## Pd3Ti2 [C2/m], Ag replacing Ti (Ag(Ti)), 1 of 12 replaced
r2SCAN meta-GGA results
lattice constant a: 4.627 Å
lattice constant b: 14.44 Å
lattice constant c: 4.628 Å
mean distance from the doped site to its 12 nearest neighbours: 2.915 Å
change in volume per atom: 0.287 %

## As3GaIn5P3 [Pm], Cd replacing In (Cd(In)) (site 2 of 5), 1 of 10 replaced
SevenNet-l3i5 (machine-learned potential) results
substitution energy: 0.3 eV

## Sc7InN8 [Pmmm], neutral N vacancy (site 2 of 5), 32-atom cell
r2SCAN meta-GGA results
mean outward shift of the defect site's first shell of neighbours: 0.092 Å
largest shift of a host atom: 0.102 Å

## CrWN2 [R3m], (11-20) surface, 4.3 Å film
vdW-DF-cx results
remark: not the ground state
magnetic moment: 0.7 μB/atom